Calculated properties

| Formula | Symmetry | Case | Functional | Remark | Formation energy per atom [eV per atom] | measured |
|---|---|---|---|---|---|---|
| MoSi2-type Ti2Pd | I4/mmm | - | TM | doubtful: it includes the strain energy of another functional's geometry | -0.42 | - |
| PdGeSe3 | C2/m | - | DFT (LDA) | doubtful: it includes the strain energy of another functional's geometry | -0.25 | - |
| Cd6SSe4Te | C2 | - | DFT-r2SCAN | - | -0.73 | - |
| RbInSeS | P2/m | - | DFT-HSE06 | - | -0.94 | - |
| Cs4KRb3Cd8Sb4As4 | P1 | - | MACE-MPA-0 (machine-learned potential) | - | -0.40 | - |
| ZrRu2SiGe | I4mm | - | DFT-r2SCAN | - | -0.67 | - |
| Ti2Rh3 | I4/mmm | - | PET-OMAD-S (machine-learned potential) | - | -0.71 | - |
| Sr2MoWO8 | I-4m2 | - | DFT-PBEsol | - | -2.63 | - |
| Ga2AlAs3 | P31m | - | r²SCAN+rVV10 | - | -0.48 | - |
| Ga3AlP2Sb2 | Pmm2 | - | DFT-PBEsol | - | -0.21 | - |
| Sb2SnSe5 | P1 | - | SevenNet-l3i5+D3(BJ) (machine-learned potential) | - | -0.18 | - |
| Zr4Rh4InGa3 | Imm2 | - | DFT-HSE06 | doubtful: it includes the strain energy of another functional's geometry | -0.82 | - |
| LaRhSi2 | Cmcm | - | DFT-HSE06 | doubtful: it includes the strain energy of another functional's geometry | -1.08 | - |
| In4GaP4As | I-4m2 | - | DFT-HSE06 | doubtful: it includes the strain energy of another functional's geometry | -0.36 | - |
| MoNiB2 | P21/m | - | DFT-HSE06 | doubtful: it includes the strain energy of another functional's geometry | -0.35 | - |
| GeP (germanium phosphide) | R-3m | sheet, 1 layer | MS1 | doubtful: it includes the strain energy of another functional's geometry | -0.01 | - |
| HfV6Sn6 | P6/mmm | - | r²SCAN+rVV10+SOC | doubtful: it includes the strain energy of another functional's geometry | -0.23 | - |
| Sr3SiO5 (tristrontium silicate) | P4/ncc | - | MS-PBEl | doubtful: it includes the strain energy of another functional's geometry | -2.92 | - |
| Al4N3P | Pm | - | SevenNet-l3i5 (machine-learned potential) | - | -1.02 | - |
| Cd3HgSSe3 | Amm2 | - | LAK | doubtful: it includes the strain energy of another functional's geometry | -0.64 | - |
| epsilon-Cu3Sn | Pmmn | - | DFT-PBEsol | - | -0.02 | formation enthalpy -0.085 eV/atom (orthorhombic Cu3Ti type) |
| Be6Hg2Mg3ZnTe12 | Cm | - | MACE-MPA-0 (machine-learned potential) | - | -0.40 | - |
| VCrGe2O8 | Imm2 | - | LAK | doubtful: it includes the strain energy of another functional's geometry | -2.15 | - |
| La4Sn2O | I4/mmm | - | rev-vdW-DF2 | doubtful: it includes the strain energy of another functional's geometry | -1.40 | - |
| Ca3Cu4Si2 | C2/m | - | SG4 | doubtful: it includes the strain energy of another functional's geometry | -0.26 | - |
| LiBa2CuP2 | P-6m2 | - | DFT-PBEsol | - | -0.85 | - |
| Sr3In2As4 | C2/m | - | SevenNet-l3i5 (machine-learned potential) | - | -0.83 | - |
| Y4HfC4N | I4/m | - | GAM | - | 0.12 | - |
| Ta4Mo | I4/m | - | PET-OMAD-S (machine-learned potential) | - | -0.10 | - |
| Ba4Co4Si3Ge | I4mm | - | SOGGA | doubtful: it includes the strain energy of another functional's geometry | -0.48 | - |
| As4O2SeS3 | Cm | - | SOGGA | doubtful: it includes the strain energy of another functional's geometry | -0.43 | - |
| Mg2Ag3In | Cmmm | - | DFT-HSE06 | - | -0.19 | - |